First-principles data

La3In4Ge (I4/mcm), +1.5% biaxial strain in the (110) plane, other dimensions held | PBE+D3(BJ) | density of states N(E) averaged over approximately EF ± 0.4 eV: 0.589 states/eV per atom
Al5PAs4 (R3m), -0.5% biaxial strain in the (0001) plane | revTPSS | mean atomic volume: 22 Å^3/atom
perovskite lanthanum lutetium oxide, +1.5% uniaxial strain along [010] | DFT-PBE | mean atomic volume: 15 Å^3/atom
PbSnSSe (R3m), -1.6% biaxial strain in the (0001) plane | DFT-PBEsol | lattice parameter a: 4.120 Å | lattice parameter c: 20.87 Å | crystal density: 7.096 g/cm^3 | mean nearest-neighbour distance: 2.909 Å | min. Se–1NN distance: 2.954 Å | longest Se–neighbour distance in the first coordination sphere: 3.023 Å